crystal	space group	case	functional	remark	result
CaB2C2	I4/mcm	temperature: 300	Boltzmann equation in PET-MAD, on a structure that the potential relaxed and DFT didn't	-	average lattice thermal conductivity at room temperature from the Boltzmann transport equation with a machine-learned potential 29.76 W/m·K; maximum directional lattice thermal conductivity κ_lat at room temperature (BTE with MLIP force constants) 37.34 W/m·K; smallest principal value of the MLIP-based BTE lattice thermal conductivity tensor at room temperature 14.62 W/m·K; lattice thermal conductivity anisotropy ratio κ_max/κ_min at room temperature (BTE, machine-learned potential) 2.55; isotropic average of κ_l at room temperature in the absence of isotopic disorder (MLFF-based Boltzmann transport calculation) 33.65 W/m·K; mean relative phonon linewidth at room temperature (BTE, machine-learning potential) 0.60 %
Ti4BeN2	Cmcm	temperature: 300	Boltzmann equation in PET-MAD, on a structure that the potential relaxed and DFT didn't	without scattering by electrons; metallic, and in good metals electrons carry most of the heat; the lattice part leaves out scattering by electrons, so may be too high	average lattice thermal conductivity at room temperature from the Boltzmann transport equation with a machine-learned potential 35.48 W/m·K; maximum directional lattice thermal conductivity κ_lat at room temperature (BTE with MLIP force constants) 46.84 W/m·K; smallest principal value of the MLIP-based BTE lattice thermal conductivity tensor at room temperature 28.19 W/m·K; lattice thermal conductivity anisotropy ratio κ_max/κ_min at room temperature (BTE, machine-learned potential) 1.66; isotropic average of κ_l at room temperature in the absence of isotopic disorder (MLFF-based Boltzmann transport calculation) 38.15 W/m·K; aa component of the lattice thermal conductivity tensor at room temperature (phonon Boltzmann equation, ML interatomic potential) 46.84 W/m·K